Calculated properties

compound & space group & system & theory & calculated bandgap [eV] & experiment \\
\hline
MgNiIn & Pnma & (100) surface, 17.0 Å film & r²SCAN+rVV10 & 0.00 & - \\
monoclinic Cd1 O3 Sn1 Zn1(0 1 0) surface & P2$_1$/m & 6.6 Å slab & HSE06 & 1.87 & - \\
monoclinic Ca1 I6 Sr2 & C2/m & nanosheet, 2-layer & vdW-DF2 & 4.00 & - \\
trigonal Pd2 Pt3 Zn4(10$\bar{1}$1) surface & P$\bar{3}$m1 & 10.1 Å slab & r²SCAN & 0.00 & - \\
trigonal Hf1 Te6 Ti2 & P$\bar{3}$1m & nanosheet, layer count 1 & HSE06+D3(BJ) & 0.00 & - \\
tetragonal Hf4 Sc1 Zn5(1 1 0) surface & P4/mmm & 9.2 Å slab & HSE06 & 0.00 & - \\
InNbO4 & I41/a & - & BEEF-vdW & 2.31 & - \\
ZrHf2Se3S3 & Cm & - & rMS-RPBEl & 0.84 & - \\
hcp cobalt & - & - & r²SCAN-L & 0.00 & band gap = 0 eV (a metal, no gap) \\
tetragonal B4 C1 O4(1 1 0) surface & I$\bar{4}$ & 12.1 Å slab & HSE06 & 5.69 & - \\
monoclinic Mn1 Ni1 S4 & C2/m & - & MS-PBEl & 0.00 & - \\
RhCu4Al5 & P4/m & (101) surface, 10.9 Å film & HSE06 & 0.00 & - \\